Simulation summary

amorphous InGaZnO4 (cooled at 270 K/ps), In atom (bonded to 6 O; 3.58 Å from the defect) at interstitial H (charge +1; as a hydroxyl; nearest metals Zn at 2.4 Å, In at 2.6 Å, Ga at 2.6 Å, In at 2.8 Å and In at 2.9 Å) / LAK on r2SCAN geometries (remark: such values missed their lab check, which had only other elements; a learned potential made the glass) / ¹¹⁵In nuclear quadrupole coupling constant (C_Q) -91 MHz
non-crystalline In–Ga–Zn oxide with [In]:[Ga]:[Zn] = 2:2:1, In atom (bonded to 5 O; 3.27 Å from the defect) at interstitial H (charge +1; as a hydroxyl; nearest metals In at 2.4 Å, In at 2.6 Å, Ga at 2.7 Å, In at 3.1 Å and In at 3.3 Å) / HSE06 on r2SCAN geometries (remark: such values missed their lab check, which had only other elements; a learned potential made the glass; includes a lasting rearrangement of the glass; the sign means little, as η is near 1) / ¹¹⁵In nuclear quadrupole coupling constant (C_Q) 194 MHz
amorphous In2O3 (a-In2O3), In atom (bonded to 6 O; 3.61 Å from the defect) at interstitial H (charge -1; as H on metal; nearest metals In at 1.8 Å, In at 2.2 Å, In at 2.8 Å, In at 3.4 Å and In at 3.5 Å) / LAK on r2SCAN geometries (remark: such values missed their lab check, which had only other elements; a learned potential made the glass; usually not the lowest form at this charge; the sign means little, as η is near 1) / ¹¹⁵In nuclear quadrupole coupling constant (C_Q) -179 MHz
non-crystalline In–Ga–Zn oxide with [In]:[Ga]:[Zn] = 3:1:2, In atom (bonded to 5 O and 1 H; to 6 O without the defect; 2.32 Å from the defect) at an O vacancy holding two H (charge +2; as one H on metal and a hydroxyl; the missing O was bonded to 4 In; nearest metals In at 2.0 Å, In at 2.2 Å, In at 2.3 Å, In at 2.5 Å and Ga at 3.5 Å) / LAK on r2SCAN geometries (remark: such values missed their lab check, which had only other elements; a learned potential made the glass; includes a lasting rearrangement of the glass) / ¹¹⁵In nuclear quadrupole coupling constant (C_Q) -123 MHz
non-crystalline In–Ga–Zn oxide with [In]:[Ga]:[Zn] = 4:2:3, In atom (bonded to 6 O; 2.91 Å from the defect) at interstitial H (charge +1; as a hydroxyl; nearest metals Zn at 2.3 Å, Zn at 2.4 Å, Zn at 2.8 Å, In at 2.9 Å and Zn at 2.9 Å) / LAK on r2SCAN geometries (remark: such values missed their lab check, which had only other elements; a learned potential made the glass) / ¹¹⁵In nuclear quadrupole coupling constant (C_Q) -260 MHz
non-crystalline In-Ga oxide of metal composition In:Ga = 3:1, In atom (bonded to 6 O; 3.85 Å from the defect) at an O vacancy (charge +2; the missing O was bonded to 4 In and 1 Ga; nearest metals Ga at 2.2 Å, In at 2.2 Å, In at 2.4 Å, In at 2.5 Å and In at 2.6 Å) / LAK on r2SCAN geometries (remark: such values missed their lab check, which had only other elements; a learned potential made the glass; includes a lasting rearrangement of the glass) / ¹¹⁵In nuclear quadrupole coupling constant (C_Q) -279 MHz
amorphous In-Ga-Zn oxide (In:Ga:Zn = 10:1:1), In atom (bonded to 6 O at 2.11 to 2.32 Å), defect-free, quenched sample 1 / HSE06 on r2SCAN geometries (remark: such values missed their lab check, which had only other elements; a learned potential made the glass) / ¹¹⁵In nuclear quadrupole coupling constant (C_Q) 188 MHz
amorphous In-Ga-Zn oxide (In:Ga:Zn = 4:1:1), In atom (bonded to 5 O and 1 H; to 6 O without the defect; 1.96 Å from the defect) at an O vacancy holding one H (charge +1; as H on metal; the missing O was bonded to 3 In and 1 Ga; nearest metals In at 2.2 Å, In at 2.3 Å, Zn at 2.8 Å, In at 2.8 Å and Ga at 3.3 Å) / LAK on r2SCAN geometries (remark: such values missed their lab check, which had only other elements; a learned potential made the glass) / ¹¹⁵In nuclear quadrupole coupling constant (C_Q) 108 MHz